DFT results

| Crystal | Symmetry | System | Method | Remark | Result |
|---|---|---|---|---|---|
| amorphous HfO2 with 6.7 OH per nm² | - | reaction O-H* + Ru(EtCp)2 → O-Ru(EtCp)* + EtCpH (Ru(EtCp)2 = bis(ethylcyclopentadienyl)ruthenium) at a full inhibitor layer of (dimethylamino)trimethylsilane (bound by SiMe3(NMe2) + H* → SiC3H9* + C2H7N; 2.5 per nm²), less one molecule per cell,, 1.19 nm² cell | rev-vdW-DF2//r²SCAN+rVV10 | not checked against measurements; from a constrained structure, not a true saddle; one patch of a glass that a learned potential made | transition-state energy (relative to the separated reactants) 1.49 eV; activation barrier (from the adsorbed state) 2.40 eV; shift of the transition-state energy by the inhibitor (inhibited less uninhibited surface, each at its best site) 0.68 eV |
| pseudomorphic Nb on Re(0001) | - | - | rev-vdW-DF2 | the same calculation in r2SCAN+rVV10 missed its lab check on wetting | energy per atom to add monolayer 1 from the unstrained bulk metal (negative if it wets) 0.06 eV; change in surface energy from the first monolayer, against the bulk metal 0.14 J/m²; energy per atom to bury the first monolayer under the substrate's top layer 0.37 eV |
| OH-terminated amorphous SiO2 (4.1 OH nm⁻²) | - | reaction AlMe2(OiPr) → AlC4H10O* + CH3* (AlMe2(OiPr) = isopropoxodimethylaluminium), 1.45 nm² slab cell, gas phase at 10 Pa | transition-state theory on HSE06-D3(BJ)//r²SCAN+rVV10 | r2SCAN+rVV10 missed its lab check on sticking probabilities; one patch of a glass that a learned potential made; the adsorbed and transition states count from slightly different forms of the surface; the slab has a lower form; with estimated vibrations | log10 of the rate constant of the reaction from the adsorbed state in s⁻¹ (250 °C) -22.8 |
| N diffusion along the Σ3 (112)[1-10] symmetric tilt grain boundary in bcc Mo | - | - | PBEsol | the same calculation in r2SCAN missed its lab check | segregation energy from its most stable site in bulk Mo (negative if bound) -1.44 eV |
| β-Si3N4 | P63/m | C on Si's site, charge 0, Cs symmetry, local vibrational mode: the highest of 3, in a phonon gap | HSE06 at r²SCAN's lattice | its lab check passed, but had no case like this | harmonic wavenumber 828 cm-1 |
| polar Pca2₁ HfO2 containing Gd on 6.25% of cation sites together with compensating O-site vacancies on 1.56% of O sites | - | fully relaxed, one Hf30Gd2O63 special quasirandom structure (SQS), single-domain, x_1 along the long axis and x_3 along P, with P referenced to fluorite | LDA | not checked against measurements | piezoelectric constant d33 -2.8 pm/V; piezoelectric constant d31 -0.9 pm/V; piezoelectric constant d32 -2.1 pm/V; piezoelectric constant d15 -1.3 pm/V; piezoelectric constant d24 7.6 pm/V; piezoelectric constant d33,f of a clamped film (along c) -3.86 pm/V |
| gaseous TaCl2(OH) | - | name: dichloro(hydroxo)tantalum | r²SCAN-D4//ωB97X-D3(BJ) | not checked against measurements | anion vertical detachment energy 1.24 eV |
| isolated system of one neutral manganese atom and one neutral copper atom | - | lowest electronic state obtained, classical binary collision, repulsive part of the potential only, energy in the centre-of-mass frame | scalar-relativistic LDA | not checked against measurements | momentum-transfer cross section (at 100 eV) 3.21 Å²; momentum-transfer cross section (at 300 eV) 1.97 Å²; momentum-transfer cross section (at 1000 eV) 1.05 Å²; momentum-transfer cross section (at 3000 eV) 0.559 Å² |
| reaction IrCl2* + H* → IrCl* + HCl* on the Ir(111) surface | - | - | r²SCAN+rVV10//rev-vdW-DF2 | the same calculation in rev-vdW-DF2 missed its lab check; a bond is so stretched that an adsorbate may be little more than its pieces | activation barrier from the separately adsorbed reactants 1.17 eV |
| the gas-phase dissociation Zr(OMe)4(CO) → Zr(OMe)4 + CO | - | - | PBE0-D3(BJ)//ωB97X-D3(BJ) | not checked against measurements | bond dissociation energy at 0 K 0.10 eV |
| the reaction CF2C(O)CC(CF3)O* → CF3C(O)CC(CF)O* + F* on Al-terminated θ-CuAl2(001) | - | - | optB88-vdW//rev-vdW-DF2 | not checked against measurements; the surface itself rearranges | reaction energy (each species adsorbed separately) -1.87 eV |
| H atom elimination upon electron attachment to isolated InH2(OH2) yielding InH(OH2)⁻ as fragments held weakly together | - | - | PBE0-D3(BJ)//ωB97X-D3(BJ) | not checked against measurements | thermochemical threshold energy at 0 K 0.93 eV |